Calculated properties

Task: estimate the r2SCAN result for the (100) surface of FePt2Ga (I4/mmm) (3.9 Å film) (remark: doubtful).
Answer: DOS spin polarization near EF -39.83 %

Q: What does PBEsol give for the (0001) surface plane of Cd2EuSb2 (P-3m1, no. 164) (7.4 Å film)?
A: The DOS spin polarization near EF is 94.53 % and the maximum local spin moment is 6.897 μ_B.

Task: estimate the r2SCAN result for the (10-10) surface plane of Pd3MnMg2 (P-3m1, no. 164) (11.4 Å film) (remark: not the ground state; doubtful).
Answer: DOS spin polarization near EF -8.18 %

Task: estimate the HSE06 result for the (100) surface plane of CoGe (cobalt monogermanide) (Pnma, no. 62) (5.4 Å film).
Answer: DOS spin polarization near EF 5.51 % and maximum local spin moment 1.865 μ_B

Q: What does r2SCAN give for the (001) surface of Ta6Cr5Mn (Immm) (6.5 Å film) (remark: doubtful)?
A: The DOS spin polarization near EF is -45.70 %.

Q: What does r2SCAN give for Pd13Rh2 (P-1, no. 2)?
A: The DOS spin polarization near EF is -37.95 % and the maximum local spin moment is 1.447 μ_B.

Q: What does vdW-DF2 give for the (001) surface plane of Al4CoGd2Ge2 (I4/mmm, no. 139) (9.7 Å film) (remark: doubtful)?
A: The DOS spin polarization near EF is -22.53 %.

Task: estimate the PBEsol result for neutral interstitial Bi in Bi2CuY6 (P31m, no. 157) (27-atom cell).
Answer: DOS spin polarization near EF -0.19 %

Task: estimate the HSE12 result for the (100) surface of YMn2Si2 (I4/mmm) (3.8 Å film) (remark: doubtful).
Answer: DOS spin polarization near EF -42.45 %

Q: What does r2SCAN give for a neutral Fe vacancy in LaMnFeSi2 (I-4m2) (25-atom cell)?
A: The DOS spin polarization near EF is -28.03 %, the net magnetic moment of the simulation cell (spin only) is 26.86 μ_B and the maximum local spin moment is 3.504 μ_B.

Q: What does r2SCAN give for substitutional Mo on the Cr site (4-fold site) in Cr5MgSe8 (I-4m2, no. 119) (1 in 10)?
A: The DOS spin polarization near EF is 99.96 %, the net magnetic moment of the simulation cell (spin only) is 32 μ_B and the maximum local spin moment is 3.862 μ_B.

Q: What does TPSS give for a neutral Mg interstitial in Mg7TiH16 (Fm-3m) (24-atom cell) (remark: doubtful)?
A: The DOS spin polarization near EF is -13.22 %.

Task: estimate the PBEsol result for substitutional Cu on the Ni site in NiYbSb half-Heusler (1 in 8).
Answer: DOS spin polarization near EF -26.98 % and maximum local spin moment 0.279 μ_B

Task: estimate the r2SCAN result for IrBaGeO6 (P312, no. 149) (remark: not the ground state).
Answer: DOS spin polarization near EF 78.40 % and maximum local spin moment 1.282 μ_B

Q: What does HSE06+D3(BJ) give for Te substituting for S (site 2 of 8) in MoVSn2S8 (P3m1) (1 in 32) (remark: doubtful: the average over energy may be far from the value at the Fermi level itself, and can even change the other way)?
A: The DOS spin polarization near EF is 37.38 %.

Task: estimate the r2SCAN+rVV10 result for neutral interstitial F in CuFr2F6 (Fm-3m, no. 225) (36-atom cell).
Answer: DOS spin polarization near EF 98.96 %, net magnetic moment of the simulation cell (spin only) 3 μ_B and maximum local spin moment 0.583 μ_B

Q: What does PBEsol give for neutral Cu on the U site in Cu5U (F-43m, no. 216) (24-atom cell)?
A: The DOS spin polarization near EF is 56.73 %.

Task: estimate the r2SCAN result for the (110) surface plane of Ru3Ca2O8 (C2/m, no. 12) (14.9 Å film) (remark: doubtful).
Answer: DOS spin polarization near EF -67.34 %

Q: What does r2SCAN give for substitutional Co on the Ni site (site 2 of 3) in Ni3RuTi4 (P4/mmm, no. 123) (1 in 12) (remark: doubtful)?
A: The DOS spin polarization near EF is -0.38 %, the net magnetic moment of the simulation cell (spin only) is 3.01 μ_B and the maximum local spin moment is 1.490 μ_B.

Task: estimate the PBEsol result for a neutral vacancy on the Sc sublattice (12-fold site) in In2CoSc3 (P4/mmm, no. 123) (24-atom cell).
Answer: DOS spin polarization near EF -0.14 %, net magnetic moment of the simulation cell (spin only) 1.995 μ_B and maximum local spin moment 0.732 μ_B

Q: What does r2SCAN give for a neutral interstitial F atom in CoIrAcO6 (P312, no. 149) (27-atom cell)?
A: The DOS spin polarization near EF is 9.49 %, the net magnetic moment of the simulation cell (spin only) is 5.575 μ_B and the maximum local spin moment is 1.277 μ_B.

Q: What does PBEsol give for RuTiSr2O6 (Fm-3m, no. 225)?
A: The DOS spin polarization near EF is -27.23 %, the polycrystalline shear modulus in the Voigt-Reuss-Hill approximation is 100.6 GPa, the E_Hill is 256.6 GPa, the elastic stiffness coefficient c11 is 352.1 GPa, the elastic stiffness coefficient c12 is 108.6 GPa and the elastic stiffness coefficient c44 is 88.59 GPa.

Task: estimate the r2SCAN result for the (110) surface plane of Ga5CuCo4 (P4/mmm, no. 123) (8.0 Å film) (remark: doubtful).
Answer: DOS spin polarization near EF -25.76 %

Task: estimate the PBEsol result for ZrTaCo3Ni (R3m).
Answer: DOS spin polarization near EF -3.38 %, maximum local spin moment 0.096 μ_B and mixing energy relative to ZrTaCo4 and ZrTaNi4 in the F-43m structure 3.237 meV atom⁻¹

Q: What does PBEsol give for neutral Ni on the Pt site (site 2 of 2) in Ni12Pt2FeMn (P4/mmm, no. 123) (32-atom cell) (remark: doubtful: the average over energy may be far from the value at the Fermi level itself, and can even change the other way)?
A: The DOS spin polarization near EF is -42.16 %.

Task: estimate the PBEsol result for substitutional Li on the Si site in Co3Si (P63/mmc, no. 194) (25% Li).
Answer: DOS spin polarization near EF -51.66 % and maximum local spin moment 1.384 μ_B

Task: estimate the r2SCAN result for substitutional Mn on the Mg site in spinel VMg2O4 (1 in 8).
Answer: DOS spin polarization near EF 99.97 %, net magnetic moment of the simulation cell (spin only) 9 μ_B and maximum local spin moment 4.049 μ_B

Task: estimate the r2SCAN result for substitutional Cu on the Ru site (site 2 of 5) in Ni3Ru5 (P3m1, no. 156) (20% Cu).
Answer: DOS spin polarization near EF -25.74 %, net magnetic moment of the simulation cell (spin only) 1.819 μ_B and maximum local spin moment 0.674 μ_B

Q: What does r2SCAN give for the (110) surface of Fe2PtPdNi2 (P4/mmm) (11.1 Å film) (remark: doubtful)?
A: The DOS spin polarization near EF is -74.48 %.

Task: estimate the r2SCAN+rVV10 result for substitutional Bi on the Fe site in SnNiFeO4 (Imma, no. 74) (1 in 4).
Answer: DOS spin polarization near EF -12.15 %, net magnetic moment of the simulation cell (spin only) 4.654 μ_B and maximum local spin moment 3.377 μ_B

Task: estimate the HSE06 result for the (001) surface plane of Cu8Co (I4/mmm, no. 139) (3.6 Å film).
Answer: DOS spin polarization near EF -4.65 % and maximum local spin moment 2.026 μ_B

Task: estimate the vdW-DF result for Co2RhSc3 (P4/mmm, no. 123).
Answer: DOS spin polarization near EF 33.99 % and maximum local spin moment 0.393 μ_B